With SevenNet-0 (machine-learned potential), we obtain for tetragonal USbBi (space group P4/nmm) (+3.6% biaxial strain parallel to (100)) an E(ε) − E(0) of 9.917 meV per atom and a half-trace of the in-plane stress tensor (compression negative) of 1.701 GPa. Calculations on orthorhombic Ga6AlN3As4 (space group Imm2) (under +3.38% shear between [010] and [001]) with PBEsol yield an E(ε) − E(0) of 3.699 meV per atom and a shear stress τ of 2.043 GPa. With r2SCAN, we obtain for monoclinic Cd4ZnHgSe5Te (space group Cm) (+3% axial strain in the [001] direction) an E(ε) − E(0) of 3.187 meV per atom and an applied uniaxial stress (σ > 0 for tension) of 1.252 GPa. With MACE-MPA-0 (machine-learned potential), we obtain for TiMoTaC3 (space group P3m1) (-3% uniaxial strain along [0001], other dimensions held) an E(ε) − E(0) of 17.22 meV per atom and an applied uniaxial stress (σ > 0 for tension) of -17.77 GPa. Calculations on Ruddlesden-Popper barium orthostannate (-1% axial strain in the [110] direction) with PET-OMAD-S (machine-learned potential) yield an E(ε) − E(0) of 0.751 meV per atom and an applied uniaxial stress (σ > 0 for tension) of -1.493 GPa. With BLYP, we obtain for Rh4CuAl5 (space group P4/mmm) (+2.4% biaxial strain in the (001) plane) an E(ε) − E(0) of 12.26 meV per atom and a half-trace of the in-plane stress tensor (compression negative) of 5.498 GPa. With MACE-MPA-0 (machine-learned potential), we obtain for monoclinic In5GaAl2N2P6 (space group Cm) (-1% axial strain in the [001] direction) an E(ε) − E(0) of 0.670 meV per atom and an applied uniaxial stress (σ > 0 for tension) of -0.992 GPa. With PBEsol, we obtain for β-cristobalite silica (space group I-42d) (+2.4% biaxial strain parallel to (100)) an E(ε) − E(0) of 4.446 meV per atom and a half-trace of the in-plane stress tensor (compression negative) of 2.209 GPa. Calculations on PbSiGe6 (space group I-4) (-2.25% biaxial strain in the (110) plane) with PET-MAD-S 1.6 (machine-learned potential) yield an E(ε) − E(0) of 9.432 meV per atom and a half-trace of the in-plane stress tensor (compression negative) of -2.815 GPa. Calculations on rhombohedral Sn4SO7 (space group R3) (under +1.5% shear between [0001] and [1-100]) with PBEsol yield an E(ε) − E(0) of 0.628 meV per atom and a shear stress τ of 1.110 GPa. Calculations on orthorhombic C8H10 (space group Pbca) (-1.5% biaxial strain parallel to (100)) with r²SCAN+D3(BJ) yield an E(ε) − E(0) of 0.166 meV per atom and a half-trace of the in-plane stress tensor (compression negative) of -0.183 GPa. Calculations on monoclinic Na2BaSrB2O6 (space group Cm) (-2% biaxial strain parallel to (100)) with PET-OMAD-S (machine-learned potential) yield an E(ε) − E(0) of 4.635 meV per atom and a half-trace of the in-plane stress tensor (compression negative) of -2.935 GPa.